Simulation summary

crystal  symmetry  case  functional  remark  result
the aqueous reaction HF + H14OSi9 (SMILES O[Si]12[SiH2][SiH]3[SiH2][SiH]([SiH2][SiH]1[SiH2]3)[SiH2]2) → H15FOSi9 (SMILES O[Si]1(F)[SiH2][SiH]2[SiH2][SiH]([SiH3])[SiH2][SiH]1[SiH2]2)  -  undissociated molecules at 1 mol/L in pure water, no explicit solvent  DLPNO-CCSD(T)/CBS//B3LYP-D4 plus ωB97M-V/SMD solvation  checked against only a few measurements; the continuum hydrates HF too weakly  reaction Gibbs energy ΔrG at 25 °C -94.1 kJ/mol
InGaZnO4 in a low-density amorphous state at 5.24 g/cm³  -  In atom (neighbours O at 2.14, 2.15, 2.18, 2.33 and 2.54 Å; nearest metal Zn at 2.99 Å; 2.01 Å from the defect) with the most spin in its sphere at an O vacancy (charge +1; the missing O was bonded to 2 In and 1 Zn; nearest metals In at 2.0 Å, In at 2.0 Å, Zn at 2.2 Å, Zn at 3.1 Å and Ga at 3.1 Å)  HSE06 on r2SCAN geometries  not checked against measurements; a learned potential made the glass; this method's Ga and In couplings were 30 to 70% too small in two measured radicals; the isotropic part lacks core polarization; this form is never the stable one in HSE06  isotropic hyperfine interaction with the indium-115 nucleus 3400 MHz; ¹¹⁵In HFCC (smallest-magnitude principal component) 3333 MHz; second-strongest principal hyperfine coupling to the indium-115 nucleus 3335 MHz; principal value of A(¹¹⁵In) with the largest magnitude 3531 MHz
the aqueous cleavage of the Si-Si bond of SiH(OH)-Si on an edge of a ten-atom cage cut from silicon and capped with H, as on a (100) face (a cluster model of silicon) by HF2⁻  -  3 further explicit waters, etchant at 1 mol/L, associative path  ωB97M-V/SMD//B3LYP-D4  this method missed its lab check; the vibrations don't confirm a saddle  ΔE‡_elec (separated reactants → TS2, Si–Si bond rupture) -8.2 kJ/mol
dissociation of adsorbed CH3CCHC(CH2)O into adsorbed CH3CCHCCH2 and O on the Co/Si-terminated CoSi(100) surface  -  -  optB88-vdW//rev-vdW-DF2  the same calculation in rev-vdW-DF2 missed its lab check  ETS − EIS, with the adsorbed reactant as initial state 0.91 eV
a-In-Ga-O (cation ratio In:Ga = 1:5)  -  O atom (bonded to 2 In and 2 Ga; 3.91 Å from the defect) at interstitial H (charge -1; as H on metal; nearest metals Ga at 1.5 Å, Ga at 2.5 Å, In at 2.5 Å, Ga at 3.0 Å and Ga at 3.2 Å)  LAK on r2SCAN geometries  such values missed their lab check; a learned potential made the glass; usually not the lowest form at this charge; includes a lasting rearrangement of the glass; the sign means little, as η is near 1  ¹⁷O quadrupole coupling C_Q (eQV_zz/h) 3.28 MHz
NiAl  Pm-3m  N-O pair (N off-centre on a vacant Ni site and O off-centre on a vacant Ni site), CsCl type structure, 108-site supercell, 2.72 Å apart, on lattice sites 2.86 Å apart, sharing no host neighbours, N beside 1 Ni and 4 Al, O beside 4 Al  DFT (r2SCAN)  -  excess relaxation volume of the pair over the two separated defects combined -2.6 Å³; largest shift in position of any host atom 0.32 Å; q_Bader(N) -2.22 e; shortest N-Ni interatomic distance 1.90 Å; displacement of N from the ideal lattice site 1.28 Å; q_Bader(O) -1.79 e
an adlayer of OH on Cu(111)  -  0.9 nm² cell  r2SCAN+rVV10//rev-vdW-DF2  at best metastable in rev-vdW-DF2  E_form per adsorbate (mean, 11.1 nm⁻², reference states H2O(g), H2(g)) -0.10 eV
Ti2PbC  P63/mmc  -  TASK  not checked against measurements  (ρ₀λ)_a, constant mean free path 9.58 ×10⁻¹⁶ Ω m²; ρλ along the c axis at constant λ 37.1 ×10⁻¹⁶ Ω m²; (ρ₀λ)_avg, average over transport directions, constant mean free path 12.7 ×10⁻¹⁶ Ω m²
Ge(SiH3)F2-SiH3 + HO2⁻ reaction in aqueous solution (Ge–Si bond oxidation, SiGe cluster model)  -  3 further explicit waters, etchant at 1 mol/L, multistep oxidation  ωB97M-V/C-PCM//B3LYP-D4  this method missed its lab check; no saddle was found, so a constrained structure stands in for it  ΔG of TS1 for Ge-O bond formation at 25 °C with respect to the separate reactants 16.2 kJ/mol
fcc Rh Σ5(001) twist GB with Cu solute  -  substituting for Rh, 2.77 solute atoms per nm²  DFT (r2SCAN)  -  nearest-neighbor Cu-Rh distance (shortest) 2.46 Å; Bader charge on the copper solute 0.21 e; Δδn (normal expansion, relative to clean GB) -0.04 Å
amorphous In-Ga-Zn oxide (In:Ga:Zn = 1:4:1)  -  O atom (bonded to 3 Ga; 2.59 Å from the defect) at interstitial H (charge -1; as H on metal; nearest metals Ga at 1.5 Å, Zn at 1.7 Å, Ga at 2.9 Å, Ga at 3.3 Å and Ga at 3.4 Å)  HSE06 on r2SCAN geometries  such values missed their lab check; a learned potential made the glass; usually not the lowest form at this charge  ¹⁷O quadrupole coupling C_Q (eQV_zz/h) 5.30 MHz
amorphous oxide with a metal composition of In:Ga:Zn = 1:3:2  -  O atom (bonded to 1 In, 1 Ga and 1 Zn; 3.29 Å from the defect) at an O vacancy holding one H (charge +1; as H on metal; the missing O was bonded to 1 In and 2 Ga; nearest metals Ga at 1.9 Å, Ga at 1.9 Å, In at 2.7 Å, Zn at 3.4 Å and In at 3.5 Å)  LAK on r2SCAN geometries  such values missed their lab check; a learned potential made the glass  ¹⁷O quadrupole coupling C_Q (eQV_zz/h) -2.91 MHz
H3O⁺-assisted cleavage of the Si–N bond of Si(OH)3-NH2 (a Si3N4 model cluster) by HF in water  -  3 further explicit waters, etchant at 1 mol/L, its parts already together, associative path  ωB97M-V/C-PCM//B3LYP-D4  this method missed its lab check  Gibbs free energy of the reactant complex relative to the separated reactants at 25 °C -32.9 kJ/mol; relative Gibbs energy of TS1 (Si-F bond forming and H transfer, 25 °C, separated reactants taken as zero) -20.9 kJ/mol; ΔG(INT) vs. separated reactants (adduct, 25 °C) -62.8 kJ/mol; Gibbs energy of the Si–N cleavage/H-transfer transition state TS2 at 25 °C relative to the reactants at infinite separation -37.1 kJ/mol; ΔG of the product complex vs. separated reactants (25 °C) -123.2 kJ/mol
amorphous Al2O3 surface with an OH density of 7.2 nm⁻²  -  reaction [C5H7O2]* + AlMe2(OiPr) → Me* + [C5H7O2]AlMe(OiPr)* (AlMe2(OiPr) = isopropoxodimethylaluminium) at a full inhibitor layer of acetylacetone (enol) (bound by Hacac + OH* → C5H7O2* + H2O; 3.6 per nm²), less one molecule per cell,, 1.11 nm² cell, gas at 10 Pa  transition-state theory on ωB97M-V//r2SCAN+rVV10  not checked against measurements; a higher saddle may lie on the way; one patch of a glass that a learned potential made; the slab has a lower form; with estimated vibrations  log10 of the rate constant from the adsorbed state in s⁻¹ at 250 °C -0.1
a shorted capacitor of polar (Pca21) Hf0.5Zr0.5O2 (001) between W(110) electrodes  -  8 cation planes thick, ordered alloy, at -1% biaxial strain, bcc W strained to fit the film, abrupt single-domain model, polarization counted from cubic fluorite  TASK on r2SCAN+rVV10 geometries  the same calculation in r2SCAN+rVV10 missed its lab check; includes any change in the interface's bonding  change in electron Schottky barrier height on polarization reversal (P away from minus toward the electrode) -0.25 eV
the gas-phase dissociation Ir(OMe)⁻ → Ir⁻ + OCH3  -  -  ωB97M-V//ωB97X-D3(BJ)  not checked against measurements; a ground state's spin is unsure  energy change on dissociation at 0 K 2.68 eV